First-principles data

InAlPd4La in #119 by rSCAN (remark: doubtful: it includes the strain energy of another functional's geometry) → energy of mixing from LaPd4In2 and LaPd4Al2 in the I4/mmm structure 14.5 meV/atom